According to r²SCAN+rVV10, a parallel bilayer of CdCl2 on GaSe sliding from AbbA BcA to AbbA CaB stacking (sites lettered from the bottom, anions in capitals, strained to a common lattice) (remark: not checked against measurements) has a sliding barrier (out of AbbA CaB stacking) of 13.33 meV per unit cell, a sliding barrier per area (out of AbbA CaB stacking) of 1.084 meV/Å² and a sliding barrier (out of AbbA BcA stacking) of 12.39 meV per unit cell.

According to optB86b-vdW, an antiparallel bilayer of HfS2 sliding from AbC AcB to AbC BaC stacking (under a vertical pressure of 2 GPa, sites lettered from the bottom, anions in capitals) (remark: not checked against measurements; this method probably binds layers somewhat too strongly) has a sliding barrier of 22.44 meV per unit cell and a sliding barrier per area of 1.986 meV/Å².